When a surface O atom (bonded to H and Ti, and to Al of the adsorbate; donating an H bond to O; 0.1 Å below the adsorbate-free surface's top heavy atom) beside the adsorbed product of the step O-H* + AlMe2(OiPr) → O-AlMe(OiPr)* + CH4 on hydroxylated anatase TiO₂ (001) facet with 4.7 singly coordinated OH groups per nm² (areal coverage of 0.78 per square nanometer) is calculated with r2SCAN ΔSCF on r2SCAN+rVV10 geometries (remark: its lab check passed, but had no case like this; the real surface's full reconstruction is left out; the product may have lower forms), the O 1s binding energy (referenced to the vacuum level of the adsorbate-free surface, calibrated to one measured line) is 537.53 eV, the O 1s CLS relative to the substrate component is 1.88 eV, the O 1s CLS in the initial-state approximation, relative to the substrate peak is 0.47 eV and the final-state contribution to the O 1s core-level shift relative to the substrate peak is 1.41 eV. We ran r2SCAN+rVV10//rev-vdW-DF2 on the reaction Ni(dmap)2* → Ni(CH3N(CH3)CH2C(CH3)O)(dmap)* + H* on Ni/Si-terminated NiSi(111) precovered with 2.6 Si per nm² (1.54 nm² cell, dmap: 1-dimethylamino-2-propoxide) (remark: the same calculation in rev-vdW-DF2 missed its lab check on clean surfaces' barriers; the barrier may be too high, as the path starts above the reactants' lowest state; the clean surface was searched harder than the layer; it binds differently on the clean surface) and found that its coverage-induced shift of the transition-state energy from its clean-surface value, both relative to the gas phase is 2.19 eV. We ran B2GP-PLYP-D3(BJ)//ωB97X-D3(BJ) on the gas-phase dissociative ionization e⁻ + Cr(CO)4(CNMe) → Cr(CO)4⁺ + CNMe + 2 e⁻ (CNMe: methyl isocyanide) (remark: this method's mean absolute error is over its lab check's limit; a ground state's spin is unsure) and found that its minimum energy thermochemically required for the reaction at 0 K is 10.01 eV. When a metal with a share of the trapped electrons at an O vacancy (charge 0) in non-crystalline In–Ga–Zn oxide with [In]:[Ga]:[Zn] = 4:1:1 is calculated with LAK ΔSCF on r2SCAN geometries (remark: not checked against measurements; a learned potential made the glass; some sites aren't minima in HSE06), the avg. ΔBE(Ga 2p) (8 Ga sites, vs. mean Ga BE of the defect-free film) is -0.44 eV, the Ga 2p BE shift vs. the defect-free film's Ga mean (lowest of 8 Ga sites) is -0.91 eV, the E_b(Ga 2p, highest of 8 Ga sites) − E_b(Ga 2p, defect-free film mean) is -0.15 eV and the 1σ width of the Ga 2p core-level shift (CLS) distribution for the 8 sites where that species is Ga is 0.24 eV. We ran r2SCAN+rVV10 on the etch step (*Si)SiF3 + F(g) → *Si• + SiF4(g) (F• breaking the last Si-Si back bond) on Si(111) with one H bonded to every outermost Si atom (in-plane supercell area: 1.15 nm2) (remark: not checked against measurements) and found that its overall reaction energy, separated reactants to separated products is -3.77 eV. When cubic calcium oxide (space group No. 225) (under [111] uniaxial tensile stress) is calculated with r2SCAN, the energy relative to the unstrained structure at 15% tensile strain is 191.1 meV atom⁻¹ and the energy relative to the unstrained structure at 17.5% tensile strain is 258.5 meV atom⁻¹. When substitutional silver on the titanium site in tetragonal N₂TaTi (space group No. 141) (ordered alloy) is calculated with r2SCAN (remark: not checked against measurements), the Ag impurity formation energy, referenced to bulk Ag and bulk Ti is 5.47 eV. When C on N's site next to Ga on Al's site in wurtzite AlN (space group P63mc) (charge +1, spin 1, about C1 symmetry, nucleus: Al with 3 N at 1.85 to 1.86 Å and 1 C at 2.09 Å, 2.09 Å from the atom with the most spin) is calculated with HSE06 (remark: the isotropic part lacks core polarization), the aluminum-27 A-tensor principal value closest to zero is 11.9 MHz, the intermediate-magnitude principal value of the ²⁷Al hyperfine tensor is -13.3 MHz and the principal ²⁷Al hyperfine coupling of largest magnitude is -13.5 MHz. We ran PBEsol on the band of the skeletal bend at CH bonded to two C and two Mo (2 modes per cell) at the reacting site after the step RuCp2 → Ru(C5H5)* + C5H5* on adsorbate-free Mo(110) (slab model with a cell area of 1.1 nm²) (remark: such values missed their lab check in r2SCAN+rVV10; the product may have lower forms) and found that its intensity-weighted average harmonic wavenumber is 558 cm^-1. When a surface Ge atom (bonded to 4 Ge, and to Hf of the adsorbate; 1.8 Å below the adsorbate-free surface's top heavy atom) beside the adsorbed product of the step Hf(NMe2)3* → Hf(NMe2)2* + NMe2* (earlier: Hf(NMe2)4 dissociates at its bond to NMe2) on bare Ge(100), with buckled dimers (p(2×2)) (coverage 0.78 per nm²) is calculated with r2SCAN+rVV10 (remark: the product may have lower forms), the shortest Ge–Ge bond is 2.46 Å, the longest Ge–Ge bond length is 2.59 Å and the bond length between surface Ge and adsorbate Hf is 2.77 Å. We ran r2SCAN+rVV10 on the reaction Al-O + HBr → Al-Br + H-O of one molecule with one Al-O bond in Al₂SiO₅ in the amorphous state (at one 1.92 Å bond picked for a low transition state and for a low product, with the attacked Al bonded to 5 O, and the leaving O to 3 Al at angles of 124° and 127° to the bond, at the transition state) (remark: a learned potential made the glass) and found that its QTAIM charge of the attacked Al center is 2.51 e, its q_Bader(leaving O) is -1.60 e, its q_Bader(Br of the molecule) is -0.36 e and its net atomic charge of the transferred H from Bader analysis is 0.31 e. We ran r2SCAN+rVV10 on Hf single atom + V_S(top) + V_S(bottom), nearest pair, in free-standing 1T-TiS₂ monolayer (remark: not checked against measurements; the empty opening is metastable; a trap on the path costs more to leave) and found that its penetration barrier through the sheet from the landing site is 0.36 eV. We ran DD-r2SCAN on an oxygen vacancy in cassiterite (tin dioxide) (overall spin moment 1 μB when the defect charge is +1, 0 μB when it is 0) (remark: such barriers missed their lab check, and real ones can be far lower) and found that its Marcus barrier for electron capture in charge state +1 is 0.00 eV, its classical barrier to hole trapping by the defect in charge state 0, from configuration-coordinate curves is 1.10 eV and its Marcus barrier for valence-band hole capture by the 0 charge state is 1.40 eV. When an H atom (of a hydroxyl; nearest O at 0.972 and 2.59 Å; its O has Zn at 2.11 Å (which has 4 O), In at 2.35 Å (6 O), In at 2.44 Å (6 O)) at interstitial H (charge +1; as a hydroxyl; nearest metals Zn at 2.4 Å, In at 2.8 Å, In at 2.8 Å, In at 2.9 Å and In at 3.2 Å) in amorphous In-Zn oxide (In:Zn = 2:1) is calculated with LAK on r2SCAN geometries (remark: such values missed their lab check, which had only other elements; a learned potential made the glass), the electric quadrupole coupling constant C_Q of the ²H nucleus is 0.288 MHz and the asymmetry η_Q of the quadrupole coupling tensor is 0.02. We ran LDA on perovskite SrZrO₃ with 1 Bi and 1 Na both substituting for Sr per 8 formula units (Pm-symmetry configuration, lowest in energy of those found, stress σ = 0, pseudocubic directions with c ≥ b ≥ a) (remark: not checked against measurements; functionals give different space groups) and found that its unit-cell dimension a is 4.038 Å, its cell length b is 4.044 Å, its c-axis lattice constant is 4.046 Å, its volume per formula unit is 66.05 Å³, its ⟨B–X–B⟩ angle (B = octahedral cation, X = bridging anion) is 152.2 ° and its maximum absolute deviation of the lattice angles α, β, γ from 90° is 0.9 °. We ran r2SCAN+rVV10 on the etch reaction GaF3(s) + CH3CN(g) → GaF3(CH3CN)(g) of bulk GaF3 (space group R-3c) and found that its overall reaction energy per removed atom is 1.66 eV. We ran rev-vdW-DF2//r2SCAN+rVV10 on the etch step *TaOF + *F → TaOF2(g) (the Ta is an adatom, and takes F from the terrace) on Ta(110) with a terrace F coverage of 0.8 nm⁻² (in-plane supercell area: 1.23 nm2) (remark: not checked against measurements; its electronic state is in doubt; the open-shell product is less sure) and found that its ΔE to the separated products is 4.51 eV. When the gas-phase ion-pair formation e⁻ + Pt(vtms)(CO)2 → Pt(CO)2⁻ + SiMe3(vinyl)⁺ + e⁻ (vtms: vinyltrimethylsilane) is calculated with r2SCAN-D4//ωB97X-D3(BJ) (remark: not checked against measurements), the minimum energy thermochemically required for the reaction at 0 K is 9.01 eV. When the magnesium–potassium complex (Mg_{Si}–Kᵢ) in low quartz (silica) (ground-state configuration in each charge state) is calculated with r2SCAN (remark: depends on the cell's size; not checked against measurements), the relaxation volume (charge state -1, electron reservoir at the VBM) is 55.9 Å³, the relaxation volume at charge -1, Fermi level at the bottom of the conduction band is 41.0 Å³, the ∂E^f/∂ε_biax, (001) plane, tensile ε > 0, q = -1, E_F = VBM is -272 meV/%, the minimum ∂E_form/∂ε over orientations, uniaxial tension along [100] with lateral relaxation, charge state -1, Fermi level at E_v is -162 meV/% and the upper limit over orientations of the formation energy vs. tensile strain slope, uniaxial stress along [100], charge -1, Fermi energy at the valence band edge is -40 meV/%. We ran PBEsol on r2SCAN+rVV10 geometries on a shorted capacitor of polar (Pca21) Hf0.5Zr0.5O2 (001) between N-ended TiN(111) electrodes (8 cation planes thick, ordered alloy, rock-salt TiN strained to fit the film, abrupt single-domain model, polarization counted from cubic fluorite, with 1/2 O added and 1/2 H added for each outermost cation at its top interface, polarized away from the top interface) (remark: not checked against measurements; an electrode reconstructed) and found that its normal component of the electric field within the film (negative if directed against the polarisation) is 5.9 MV/cm. We ran r2SCAN on HSE06 geometries on the carbon–chlorine complex (C_{O}–Cl_{O}) in corundum (alumina) (spin-1/2 center with charge 0 and roughly C1 symmetry) and found that its net unpaired spin on all aluminum atoms combined is 0.09 electrons, its net unpaired spin on all carbon atoms combined is 0.74 electrons, its net unpaired spin on all chlorine atoms combined is 0.06 electrons and its net unpaired spin on all oxygen atoms combined is 0.12 electrons. We ran harmonic transition-state theory on rev-vdW-DF2 on the reaction NH* + O* → OH* + N* on Si/Ti-terminated Ti₅Si₃(0001) (remark: this method missed its lab check on barriers; the program warned about an electronic state; an adsorbed atom has sunk below the surface; a much lower path may exist) and found that its log10 of the forward rate constant in site⁻¹ s⁻¹ at 200 °C and unit coverages is -22.4, its log10 of the forward rate constant in site⁻¹ s⁻¹ at 300 °C and unit coverages is -16.3, its log10 of the forward rate constant in site⁻¹ s⁻¹ at 400 °C and unit coverages is -12.0 and its base-10 logarithm of the per-site reverse rate constant in s⁻¹ at 300 °C and unit coverages is -18.9. When an O atom (bonded to 1 In, 1 Ga and 2 Zn; 3.95 Å from the defect) at an O vacancy (charge +2; the missing O was bonded to 3 In and 1 Zn; nearest metals In at 2.1 Å, In at 2.4 Å, In at 2.7 Å, Zn at 2.8 Å and Zn at 3.4 Å) in amorphous In-Ga-Zn oxide (In:Ga:Zn = 2:1:3) is calculated with r2SCAN (remark: such values missed their lab check; a learned potential made the glass; includes a lasting rearrangement of the glass), the ¹⁷O QCC (C_Q) is 1.77 MHz and the asymmetry η_Q of the quadrupole coupling tensor is 0.70. When an F atom (bonded to 3 In of the surface) of reacted MoF6 (split into F5MoO (with O from the slab, on In) and F (on In)) on clean In₂O₃(111) (bixbyite, space group Ia-3) (areal coverage of 0.56 per square nanometer) is calculated with r2SCAN+rVV10 (remark: other products may be lower), the d_min(F_ads–In_surf) is 2.23 Å, the length of the longest bond from fluorine to surface indium is 2.31 Å and the vertical offset Δz from the highest non-H atom of the pre-adsorption surface is 0.0 Å.